DFT results

At the PBE level, monoclinic Hf₅P₅O₂ (C2/m) shows an average DOS within approximately ±0.4 eV of the Fermi level of 0.202 states/eV per atom.
According to LDA, trigonal Fe₅NiTe₆ (P3̄m1) (remark: doubtful: it relaxed to a cell whose proportions differ from the given one's by over 8%) has an average DOS within approximately ±0.4 eV of the Fermi level of 1.048 states/eV per atom, a degree of spin polarisation around E_F of -2.52 % and a largest on-site spin moment of 0.135 μB.
At the LDA level, Li6In5Al (P3m1) (at 10 GPa) shows an average DOS within approximately ±0.4 eV of the Fermi level of 0.131 states/eV per atom.
According to PBE, trigonal CdMn₂Te₃ (P3̄m1) has an average DOS within approximately ±0.4 eV of the Fermi level of 0.290 states/eV per atom and a largest on-site spin moment of 4.143 μB.
According to LDA (VWN), trigonal HfTi₄NbC₆ (P3m1) has an average DOS within approximately ±0.4 eV of the Fermi level of 0.214 states/eV per atom.
At the PBE level, hexagonal TaNb₅C₆ (P6̄) shows an average DOS within approximately ±0.4 eV of the Fermi level of 0.540 states/eV per atom.
At the PBE level, monoclinic Nb₂WVO₈ (C2/m) ((100) in-plane biaxial strain of -0.8%) (remark: not the ground state) shows an average DOS within approximately ±0.4 eV of the Fermi level of 0.536 states/eV per atom, a degree of spin polarisation around E_F of 10.36 %, a largest on-site spin moment of 1.417 μB, a strain energy per atom of 0.949 meV/atom and an avg. in-plane stress (+ = tension) of -1.719 GPa.
At the optB88-vdW level, monoclinic NbWSn₂S₈ (Cm) shows an average DOS within approximately ±0.4 eV of the Fermi level of 0.367 states/eV per atom.
According to LAK, NbTi3O8 (C2/m) (-1.2% biaxial strain in the (001) plane) (remark: doubtful) has an average DOS within approximately ±0.4 eV of the Fermi level of 0.338 states/eV per atom.
According to RPBE, orthorhombic Au₄In₇Bi (Amm2) has an average DOS within approximately ±0.4 eV of the Fermi level of 0.363 states/eV per atom.
According to PBE+D3(BJ), trigonal Ag₂ZnIn₂S₅ (P3m1) has an average DOS within approximately ±0.4 eV of the Fermi level of 0.306 states/eV per atom.
At the PBEsol level, hexagonal MgCo₆Ge₃Si₃ (P6̄m2) shows an average DOS within approximately ±0.4 eV of the Fermi level of 0.538 states/eV per atom.
At the GFN1-xTB (tight binding) level, NbMo3S7Se (Pm) (-3% biaxial strain in the (001) plane) (remark: doubtful: it relaxed to a cell whose proportions differ from the given one's by over 8%) shows an average DOS within approximately ±0.4 eV of the Fermi level of 0.376 states/eV per atom, a strain energy per atom of 17.07 meV/atom and an avg. in-plane stress (+ = tension) of -5.694 GPa.
According to PBE, tetragonal Mo₅Si₃ ((001) in-plane biaxial strain of +1%) has an average DOS within approximately ±0.4 eV of the Fermi level of 0.661 states/eV per atom, a strain energy per atom of 4.160 meV/atom and an avg. in-plane stress (+ = tension) of 4.726 GPa.
According to r2SCAN, trigonal Au₄In₂Pd₃Sb₃ (P3m1) has an average DOS within approximately ±0.4 eV of the Fermi level of 0.418 states/eV per atom.
According to r2SCAN, hexagonal WS₃ (P6/mmm) (remark: doubtful) has an average DOS within approximately ±0.4 eV of the Fermi level of 0.482 states/eV per atom.
According to PW91, orthorhombic RuTiV₂O₈ (Imm2) (at the lattice parameters of HfTiV₂O₈) has an average DOS within approximately ±0.4 eV of the Fermi level of 0.348 states/eV per atom.
According to r2SCAN, TaSi2C3 (P3m1) has an average DOS within approximately ±0.4 eV of the Fermi level of 0.179 states/eV per atom.
According to LDA, tetragonal Tl₂Pb₂CuO₆ (I4/mmm) (at 2.5 GPa) has an average DOS within approximately ±0.4 eV of the Fermi level of 0.100 states/eV per atom.
At the PBE level, ZrTaTi6Si8 (Pmm2) (at 8 GPa) shows an average DOS within approximately ±0.4 eV of the Fermi level of 0.559 states/eV per atom.
According to SCAN, rhombohedral Co₈Ge₅Si₃ (R3) has an average DOS within approximately ±0.4 eV of the Fermi level of 0.437 states/eV per atom.
According to rev-vdW-DF2, tetragonal ZnSnS₂ (P4mm) has an average DOS within approximately ±0.4 eV of the Fermi level of 0.190 states/eV per atom.
At the PBE level, hexagonal TaNbN₂ (P6̄) shows an average DOS within approximately ±0.4 eV of the Fermi level of 0.088 states/eV per atom and an energy relative to the P6̄2m ordering of -1.256 meV/atom.
According to LDA, orthorhombic Mg₁₄SnSb (Amm2) ((001) in-plane biaxial strain of -1.6%) has an average DOS within approximately ±0.4 eV of the Fermi level of 0.417 states/eV per atom.